DFT results

When NaC6(0001) surface (space group R3m) is calculated with r2SCAN, the surface energy is 0.10 J/m2. We ran r2SCAN on Cs4MgZn5Te8 (space group P-42m) and found that its volume is 34.9 Å³/atom. When MnGeN2 (space group I-42d) is calculated with r2SCAN, the largest atomic moment is 3.80 μB, the magnetisation is 0.00 T and the lead of parallel spins over the best other order is -299.1 meV per magnetic atom. When MnGeN2 (Pna21) is measured, the ordered moment is 3.5 μB (for Mn, 298 K). When LiErHg2 (space group Fm-3m) is calculated with r2SCAN (remark: 4f moments left out), the magnetic moment is 0.00 μB/atom.